First-principles data

At the PBE level, a 2D slab of rhombohedral graphite (C) [R-3m, #166] (3L) (remark: doubtful: it includes the strain energy of another functional's geometry) shows a cleavage energy of -0.11 J/m².
At the PBE level, the (100) face of strontium titanium niobium oxide Sr2TiNbO6 [I4/m, #87] (film thickness 11.3 Å) shows a D(E) averaged from about 0.2 eV below to about 0.2 eV above EF of 0.269 states/eV per atom.
According to PBEsol, a neutral Ge-on-Zr antisite (site 2 of 2) in Zr2GeSiO8 [I-4] (24-atom cell) has a mean outward relaxation of the nearest neighbours around the defect of -0.049 Å and a greatest distance moved by any host atom of 0.101 Å.
At the PBEsol level, the tungsten molybdenum oxide WMoO6 [P4mm, #99] (ε_biaxial = -1.6%, strain plane (001)) shows a cell length a of 5.219 Å and a c-axis lattice parameter of 4.034 Å.
At the PET-MAD-S 1.6 (machine-learned potential) level, the (110) face of SnSiO4 [I41/amd, #141] (film thickness 9.3 Å) shows a surface energy of 1.26 J/m².
According to rev-vdW-DF2, Ge-site Ga (Ga_Ge) (site 3 of 6) in Ge6SiC [P3m1, #156] (substitution level 1/24) has a D(E) averaged from about 0.4 eV below to about 0.4 eV above EF of 0.116 states/eV per atom.
According to PBEsol, Zn substituting for In in Sc3InN4 [R-3m] (1 in 4) has a cell length a of 3.196 Å, a c-axis lattice parameter of 30.93 Å, an average of the 6 shortest interatomic distances from the doping site of 2.287 Å and a relative change in volume per atom of -1.209 %.
At the PBE level, the (11-20) face of Hg2STe [R3m, #160] (film thickness 4.4 Å) (remark: doubtful: it includes the strain energy of another functional's geometry) shows a surface energy of 0.03 J/m².
According to r²SCAN, the (0001) face of α-quartz SiO2 (film thickness 10.9 Å) has a mean nearest-neighbour (NN) spacing of 1.589 Å, a slab thickness between the outermost nuclei of 10.03 Å and a smallest interatomic separation of 1.513 Å.
At the PBE level, the (010) face of lithium calcium gallium arsenide LiCa4GaAs4 [Cm, #8] (film thickness 4.2 Å) shows an ionization potential (IP) of 4.48 eV.
At the LDA level, the (11-20) face of lead tin sulfide PbSnS2 [R-3m, #166] (film thickness 6.3 Å) (remark: doubtful: it includes the strain energy of another functional's geometry) shows a surface energy of 0.77 J/m².
According to PBE, the scandium aluminum nitride ScAl3N4 [Pmm2, #25] has a calculated widest band gap in the vicinity of the Fermi level of 2.643 eV and a calculated energy separation between the highest filled and lowest empty states of 2.643 eV.